With DD-PBE0 on HSE06 geometries, we obtain for Si on Hf's site next to Ti on Hf's site in monoclinic HfO2 (space group P21/c) (charge +1, spin 1/2, about C1 symmetry, nucleus: Hf with 7 O at 2.01 to 2.35 Å, 2.35 Å from the atom with the most spin) (remark: a lower, rearranged state exists) a ∫(ρ↑ − ρ↓) dV over the atom's Voronoi cell of -0.013 electrons.
With DFT-HSE06, we obtain for a complex of an As dopant on a Si site and a Mg dopant on a Si site in 4H-SiC (4H polytype, charge +1, spin 1, on the hexagonal site of Si and the quasi-cubic site of Si, about Cs symmetry, nucleus: Si with 4 C at 1.85 to 1.88 Å, 1.85 Å from the atom with the most spin, mean of 2 alike) a ∫(ρ↑ − ρ↓) dV over the atom's Voronoi cell of 0.003 electrons, a PAW-sphere s spin population of the atom of -0.003 electrons, an atomic p spin population ρp (PAW sphere) of -0.005 electrons and a d-projected spin magnetization within the atom's PAW sphere of 0.010 electrons.
With DFT-HSE06, we obtain for a complex of a F dopant on an O site and a La dopant on a Hf site in ordered Hf0.5Zr0.5O2 (space group Pc, no. 7) (polar orthorhombic phase, Hf and Zr in alternate (001) planes, charge -1, spin 1/2, on the O site with 1 Hf and 2 Zr at a mean 2.11 Å, about C1 symmetry, nucleus: Hf with 7 O at 2.05 to 2.23 Å, 3.38 Å from the atom with the most spin) a ∫(ρ↑ − ρ↓) dV over the atom's Voronoi cell of 0.016 electrons, a PAW-sphere s spin population of the atom of 0.001 electrons and a d-projected spin magnetization within the atom's PAW sphere of 0.015 electrons.
Calculations on a complex of Zn at a substitutional site and the Co interstitial in diamond cubic Si (space group Fd-3m, no. 227) (charge 0, spin 1/2, about Cs symmetry, nucleus: Si with 3 Si at 2.33 to 2.35 Å, 1 Co at 2.59 Å and 1 Zn at 2.60 Å, 2.59 Å from the atom with the most spin) with r²SCAN on HSE06 geometries (remark: the ground state is unsure; may be spin-contaminated) yield a ∫(ρ↑ − ρ↓) dV over the atom's Voronoi cell of -0.167 electrons.
With PBEsol on HSE06 geometries, we obtain for a Cu dopant on a Mg site in MgO (space group Fm-3m, no. 225) (charge 0, spin 1/2, about D4h symmetry, nucleus: Cu with 6 O at 2.03 to 2.16 Å, part of the defect and with the most spin) a ∫(ρ↑ − ρ↓) dV over the atom's Voronoi cell of 0.605 electrons.
With DD-PBE0 on HSE06 geometries, we obtain for F on O's site next to Zr on La's site in hexagonal La2O3 (space group P-3m1) (charge -1, spin 1/2, on the O site with 6 La at a mean 2.73 Å, about C1 symmetry, nucleus: La with 7 O at 2.40 to 3.01 Å, 3.74 Å from the atom with the most spin) (remark: the cell is far too small for this state) a ∫(ρ↑ − ρ↓) dV over the atom's Voronoi cell of 0.108 electrons.
Calculations on a vanadium dopant on a Ga site in zincblende GaAs (charge 0, spin 1, about Td symmetry, nucleus: Ga with 4 As at 2.45 to 2.46 Å, 4.02 Å from the atom with the most spin, mean of 12 alike) with r²SCAN on HSE06 geometries yield a ∫(ρ↑ − ρ↓) dV over the atom's Voronoi cell of 0.007 electrons.
With DFT-HSE06, we obtain for Y at a substitutional site in diamond-cubic Ge (space group Fd-3m, no. 227) (at the measured lattice, charge 0, spin 1/2, about C3v symmetry, nucleus: Ge with 3 Ge at 2.41 to 2.61 Å and 1 Y at 2.69 Å, 3.51 Å from the atom with the most spin, mean of 3 alike) (remark: this charge is never the stable one; probably depends on the cell's size; sensitive to the k-mesh) a ∫(ρ↑ − ρ↓) dV over the atom's Voronoi cell of 0.059 electrons, a PAW-sphere s spin population of the atom of 0.006 electrons, an atomic p spin population ρp (PAW sphere) of 0.028 electrons and a d-projected spin magnetization within the atom's PAW sphere of 0.001 electrons.